DFT results

## Hf<sub>3</sub>Sc<sub>2</sub>YN<sub>6</sub>(010) surface (C2/m), 14.4 Å slab
BEEF-vdW results
vacuum work function: 3.10 eV

## AlGaAu<sub>2</sub>Ca(100) surface (I-4m2), 6.2 Å slab
r²SCAN results
vacuum work function: 3.77 eV

## CoFe<sub>7</sub>(100) surface (I4/mmm), 7.9 Å slab
r²SCAN results
vacuum work function: 4.89 eV

## Al<sub>2</sub>NiSr(11-20) surface (R3m), 10.5 Å slab
vdW-DF3-opt1 results
vacuum work function: 3.57 eV

## BiMg<sub>5</sub>, (10-10)-oriented slab, film thickness ca. 8 Å, Miller–Bravais indices {11-20} in the hexagonal parent, Cd substitution at the outermost Mg positions
HSE06 results
vacuum work function: 3.72 eV

## NiIrY<sub>2</sub>(010) surface (Amm2), 7.7 Å slab
PBEsol results
vacuum work function: 3.29 eV

## NiPt<sub>2</sub>Fe<sub>3</sub>(100) surface (C2/m), 19.2 Å slab
PBEsol results
vacuum work function: 5.19 eV

## ordered Zr<sub>0.5</sub>Ti<sub>0.5</sub>MoC<sub>2</sub>(010) surface (C2/m), 4.6 Å slab
PBEsol results
vacuum work function: 4.04 eV